First-principles data

α-quartz SiO2 (P3221), As on O's site, charge +1, atom: O with 2 Si at 1.66 to 1.67 Å, 2.6 Å from the defect
functional: PBEsol ΔSCF on r²SCAN geometries
remark: such values missed their lab check; the ground state's spin is unsure
core-level O 1s binding-energy shift (relative to the perfect crystal): 1.05 eV

adsorbed Si atom on C40 TaSi2(10-11) with Si termination, as-cleaved surface cell kept, top atoms shifted to the lowest minimum found
functional: r2SCAN
remark: not checked against measurements
Vineyard attempt frequency (along [010]): 4.4 THz
magnitude of the saddle's imaginary frequency (along [010]): 4.9 THz

wurtzite AlN with Ca on 16.7% of the cation sites and Zr on 16.7% of the cation sites, (0001) film at -3% biaxial strain, one quasi-random Al32Ca8Zr8N48 cell
functional: r2SCAN
remark: the same calculation in r2SCAN+rVV10 missed its lab check
optical permittivity perpendicular to c: 5.10
optical permittivity along c: 5.25

metal-insulator-metal stack (amorphous Al2O3, TiN(001) electrodes), Al atom (bonded to 4 O at 1.81 to 1.99 Å and 1 N at 1.93 Å; 2.0 Å into the amorphous Al2O3 from the electrode's outer plane) in a stack
functional: r²SCAN ΔSCF
remark: atoms' shifts narrowly missed their lab check; one small model of the interface; the stack has a lower, rebuilt form; the shift's zero is unsure by a few tenths of an eV; the frozen core made Al's shifts 12% off in test molecules
core-level Al 2p binding-energy shift (relative to the mean line 3 to 5.5 Å from the metal in the amorphous Al2O3): -0.76 eV

S_Si substitutional defect at the Σ5 (310)[001] symmetric tilt GB in CoSi2 (fluorite), X_Si substitutional at the GB, distance to GB plane 3.0 Å, one X atom per 0.89 nm²
functional: r2SCAN
remark: not checked against measurements
segregation energy from a substitutional site in bulk CoSi2 (negative if bound): -0.27 eV

diamond cubic Si (Fd-3m), interstitial C, in its lowest form at each charge
functional: DD-r²SCAN
transition level above valence band (0/-1): 0.91 eV
pressure coefficient of the transition level's height above the valence band (0/-1): -11 meV/GPa
pressure coefficient of the transition level's depth below the conduction band (0/-1): -6 meV/GPa
expt.: Si (Fd-3m): defect level above the valence band = 1 eV (for C, acceptor (0/-), interstitial)

CCHCHCH(C)O(ads) → CHCHC(ads) + CCHO(ads) on Ir(211)
functional: RPBE//rev-vdW-DF2
remark: not checked against measurements
reaction energy (each species adsorbed separately): -0.77 eV

amorphous ternary oxide containing gallium and zinc in a mole ratio of 2 to 1, O atom (bonded to 2 Ga and 1 Zn; 2.66 Å from the defect) at an O vacancy (charge +2; the missing O was bonded to 3 Ga; nearest metals Ga at 2.4 Å, Ga at 2.5 Å, Ga at 2.6 Å, Ga at 2.8 Å and Zn at 3.0 Å)
functional: r2SCAN
remark: not checked against measurements; a learned potential made the glass; includes a lasting rearrangement of the glass; without the cell's charged background, about 0.2 eV higher per unit of positive charge; with the core hole its sign may differ
initial-state O 1s binding-energy shift (relative to its element's mean in the defect-free film): 0.47 eV
initial-state O 1s binding-energy shift (relative to the same atom without the defect): 0.23 eV

a-HfO2 with an OH site density of 6.7 sites/nm², reaction MoCl5 → MoCl4* + Cl* at a full inhibitor layer of bis(dimethylamino)dimethylsilane (bound by SiMe2(NMe2)2 + H* → SiC4H12N* + C2H7N; 1.7 per nm²), 1.19 nm² supercell, gas pressure 10 Pa
functional: transition-state theory on HSE06-D3(BJ)//r²SCAN+rVV10
remark: not checked against measurements; a higher saddle may lie on the way; a surface atom is drawn up, over an unknown barrier; an unconfirmed saddle; one patch of a glass that a learned potential made; with estimated vibrations
log10 of the reverse rate constant in s⁻¹ (400 °C): -2.9

aqueous cleavage of the Zn-O bond of Zn(OH)(H2O)2-OIn(OH)2(H2O) (a cluster model of an oxide of In, Ga, Zn or Sn, such as IGZO or ITO) by HF with H3O⁺, 3 extra explicit H2O, [preassociated etchant] = 1 M, via initial coordination of the entering group to the metal
functional: PBE0-D3(BJ)/SMD//B3LYP-D4
remark: this method missed its lab check; includes the metal's uptake of water; the metal may hold too few waters; forms with a further bridge, which can be much lower, were left out
Gibbs energy of the reactant complex relative to the separated reactants (25 °C): -85.5 kJ/mol
Gibbs energy of the first transition state relative to the separated reactants (Zn-F forms, 25 °C): -66.8 kJ/mol
Gibbs energy of the intermediate relative to the separated reactants (with the bond whole and a new group other than water on the metal, 25 °C): -91.4 kJ/mol
Gibbs energy of the second transition state relative to the separated reactants (Zn-O breaks, 25 °C): -54.4 kJ/mol
Gibbs energy of the product complex relative to the separated reactants (25 °C): -77.7 kJ/mol

tetragonal P42/nmc Hf0.5Zr0.5O2 with Ti substituting 6.25% of the cations, in-plane cell vectors of the polar phase's (111) plane scaled by +3% biaxial strain, own orientation of lowest energy, one special quasi-random Hf15Zr15Ti2O64 cell
functional: r²SCAN+rVV10
remark: the tetragonal cell is distorted, and is tetragonal only on average
volume per cation site: 34.04 Å³
mean in-plane stress (positive if tensile): 2.6 GPa

amorphous indium gallium zinc oxide with an atomic ratio of In:Ga:Zn = 5:1:6, O atom (bonded to 1 In and 3 Zn; 3.08 Å from the defect) at an O vacancy holding one H (charge -1; as H on metal; the missing O was bonded to 2 In and 2 Zn; nearest metals Zn at 1.8 Å, In at 2.0 Å, Zn at 2.3 Å, In at 2.7 Å and In at 3.7 Å)
functional: HSE06 on r²SCAN geometries
remark: such values missed their lab check; a learned potential made the glass; it may ionize in a larger cell; metals trap two of the electrons, and in HSE06 such forms are almost never as stable as charge +1
quadrupole coupling C_Q of ¹⁷O: -1.62 MHz